Calculated properties

LiCaCoH₆ in F4̄3m, #216 by r2SCAN -> conduction-band effective mass 0.72 m₀
Sc₃Mg₂Ni₂ in Cmmm, #65 by r2SCAN -> shortest Ni–Ni bond length 2.35 Å, shortest Sc–Ni distance 2.63 Å, shortest Mg–Ni distance 2.77 Å, shortest Sc–Mg distance 3.16 Å
V₅Mo₂Cr in Pbam, #55 by r2SCAN -> N_3d(EF) of V in states/(eV·V atom) 0.71, N_4d(EF) of Mo in states/(eV·Mo atom) 0.37, N_3d(EF) of Cr in states/(eV·Cr atom) 0.61
Ba₂Sr₂PdAu₂ in C2/m, #12 by r2SCAN -> volume per atom 36.5 A^3/atom
Sr₄PbTe₅ in I4/mmm, #139 by r2SCAN+rVV10 -> ab-plane hole mass 0.19 m₀
TlNbOBr4 in C2 by r2SCAN+rVV10 -> single-crystal elastic constant C11 27.4 GPa, single-crystal elastic constant C12 9.7 GPa, single-crystal elastic constant C13 9.3 GPa, single-crystal elastic constant C22 67.7 GPa, single-crystal elastic constant C23 15.8 GPa, single-crystal elastic constant C33 45.9 GPa
LaNi₃Sn₂ in P6̄2m, #189 by r2SCAN -> Re(ε) at 633 nm -1.9, imaginary part of the dielectric function at 633 nm 16
MnNi₄Ga₃ in R3̄m, #166 by r2SCAN -> shortest Ni–Ga distance 2.45 Å, shortest Mn–Ni distance 2.51 Å
Li₂Fe₂SiO₆ in C222, #21 by r2SCAN+U -> volume per atom 13.8 A^3/atom
KCrCl₂F in P4/mmm, #123 by r2SCAN+U -> interband absorption onset energy 1.73 eV, solar absorptance of an opaque sample 90 %, daylight transmission at 10 nm thickness 81 %, hyperbolic bandwidth 0.00 eV, mean imaginary part of the interband dielectric function from 800 to 2500 nm 0.09
ordered Hf₀.₂₅Zr₀.₇₅ in Pmm2, #25 by r2SCAN (remark: metallic, and in good metals electrons carry most of the heat) -> Wiedemann–Franz estimate of κe at T = 300 K 18 W m⁻¹ K⁻¹, K/μ 2.13, speed of longitudinal sound waves 4.46 km/s, shear-wave speed cs 2.40 km/s, mean sound speed 2.67 km/s, θ_Debye 279 K, κph,min 0.63 W m⁻¹ K⁻¹
C₂₀H₄₀CuN₆O₈ in P1̄, #2 by r2SCAN+rVV10 -> effective mass of holes in the b direction 4.9 m₀, hole effective mass along a* 25 m₀
HfZr8 in I4/mmm by r2SCAN -> unscreened Drude plasma energy 5.59 eV, minimum Drude plasma frequency over polarization directions 5.52 eV, lowest plasmon energy ħω_pl 8.10 eV, plasmonic FOM (−Re ε/Im ε) at 633 nm 0.29, solar absorptance of an opaque sample 36 %, daylight transmission at 10 nm thickness 26 %
Sc2MnSi2 in C2/m by r2SCAN -> max. atomic-sphere spin moment ms 3.05 μB
Hf₂CS MAX phase by r2SCAN -> single-crystal elastic constant C11 338 GPa, single-crystal elastic constant C12 91.5 GPa, single-crystal elastic constant C13 110 GPa, single-crystal elastic constant C33 353 GPa, single-crystal elastic constant C44 151 GPa
Ag₂C₂O₅ in P1, #1 by r2SCAN -> pressure coefficient of the band gap dE_g/dP 20.6 meV/GPa, computed change in band gap per unit volumetric strain -0.68 eV, computed rate of change of the minimum vertical gap with the natural logarithm of volume -0.69 eV, B 32.9 GPa